crystal & symmetry & theory & result & observed \\
\hline
defect chalcopyrite zinc indium telluride & - & rev-vdW-DF2 & ρ_calc 5.66 g/cm3; energy relative to competing phases -25 meV atom⁻¹ & density 5.83 g/cm³ (defect chalcopyrite) \\
PbMg(TeO3)2 & P3m1 & r2SCAN meta-GGA & ρ_calc 5.23 g/cm3; energy relative to competing phases 98 meV atom⁻¹; cohesive energy E_c 4.08 eV per atom & - \\
Na4Zn2SnGe & Pmmn & r²SCAN+rVV10 & ρ_calc 3.55 g/cm3; energy relative to competing phases 19 meV atom⁻¹; cohesive energy E_c 2.11 eV per atom; electronic density of states at the Fermi level N(E_F) 0.09 per eV per atom & - \\
AgMnCrTe4 & Imma & DFT (PBE) & ρ_calc 6.30 g/cm3; energy relative to competing phases -2 meV atom⁻¹; cohesive energy E_c 3.07 eV per atom; electronic density of states at the Fermi level N(E_F) 0.34 per eV per atom & - \\
CaPbTi2O6 & R3 & r2SCAN meta-GGA & ρ_calc 6.11 g/cm3; energy relative to competing phases 30 meV atom⁻¹; cohesive energy E_c 6.10 eV per atom & - \\
K3PdBi & Cmcm & r2SCAN meta-GGA & ρ_calc 3.85 g/cm3; energy relative to competing phases 89 meV atom⁻¹; cohesive energy E_c 2.11 eV per atom; electronic density of states at the Fermi level N(E_F) 0.10 per eV per atom & - \\
CsLiPbTe2 & I-4m2 & r2SCAN meta-GGA & ρ_calc 4.96 g/cm3; cohesive energy E_c 2.82 eV per atom & - \\
Gd2Al7 & Imma & r2SCAN meta-GGA & ρ_calc 4.84 g/cm3; energy relative to competing phases 22 meV atom⁻¹; cohesive energy E_c 4.07 eV per atom; electronic density of states at the Fermi level N(E_F) 0.28 per eV per atom & - \\
CuClF & P21 & r2SCAN meta-GGA & ρ_calc 3.82 g/cm3; energy relative to competing phases 77 meV atom⁻¹; cohesive energy E_c 3.24 eV per atom & - \\
Al2Si2O7 & P-31m & r2SCAN meta-GGA & ρ_calc 3.01 g/cm3; energy relative to competing phases 23 meV atom⁻¹; cohesive energy E_c 6.44 eV per atom & Al2Si2O7 (metakaolinite): density 2.6 g/cm³ (298 K) \\
Cs2TlBiBr6 & C2/m & r2SCAN meta-GGA & ρ_calc 4.60 g/cm3; energy relative to competing phases 22 meV atom⁻¹; cohesive energy E_c 2.75 eV per atom & - \\
NbSe2 (niobium(IV) selenide) & P63/mmc & vdW-DF-cx & ρ_calc 6.62 g/cm3; energy relative to competing phases -29 meV atom⁻¹; electronic density of states at the Fermi level N(E_F) 0.91 per eV per atom & density 6.3 g/cm³ (2H) \\